With LAK on r2SCAN geometries, we obtain for an In atom (bonded to 6 O; to 5 O without the defect; 2.52 Å from the defect) at interstitial H (charge -1; as a hydroxyl; nearest metals In at 2.5 Å, In at 2.7 Å, In at 2.9 Å, In at 2.9 Å and In at 3.1 Å) in amorphous In2O3 (remark: such values missed their lab check, which had only other elements; a learned potential made the glass; the structure isn't a minimum in HSE06; it may ionize in a larger cell; metals trap two of the electrons, and in HSE06 such forms are almost never as stable as charge +1) a ¹¹⁵In C_Q of -135 MHz. With DFT (r2SCAN), we obtain for an In atom (with a share of the trapped electrons; neighbours O at 2.12, 2.19, 2.24 and 2.45 Å; nearest metal Zn at 2.67 Å; 4.18 Å from the defect) at interstitial H (charge -1; as a hydroxyl; nearest metals Ga at 2.3 Å, In at 2.8 Å, In at 2.8 Å, In at 2.9 Å and Ga at 2.9 Å) in non-crystalline In–Ga–Zn oxide with [In]:[Ga]:[Zn] = 2:3:1 (remark: such values missed their lab check, which had only other elements; a learned potential made the glass; metals trap two of the electrons, and in HSE06 such forms are almost never as stable as charge +1; includes a lasting rearrangement of the glass; the sign means little, as η is near 1) a ¹¹⁵In C_Q of 268 MHz and an asymmetry η_Q of the quadrupole coupling tensor of 0.96.